r2SCAN+rVV10 gives HCl-covered Si(110):H (one H atop each top-layer Si atom, 0.8 adsorbed HCl per nm²) (1.25 nm² supercell) (remark: a rebuilt layer, which a real surface needn't reach; from a provisional projection) an average Cl–Si ICOHP of added Cl bonded to 1 Si of -6.64 eV and an ICOBI bond index of the Cl–Si bonds, averaged over added Cl with Si coordination number 1 of 0.84.
r2SCAN+rVV10 predicts that OH-terminated a-SiO₂ (rearranged) after substitution of Cl for 4.1 OH per nm² (1.45 nm² supercell) (remark: a rebuilt layer, which a real surface needn't reach; from a provisional projection; one patch of a glass that a learned potential made) has an average Cl–Si ICOHP of added Cl bonded to 1 Si of -8.37 eV and an ICOBI bond index of the Cl–Si bonds, averaged over added Cl with Si coordination number 1 of 0.93.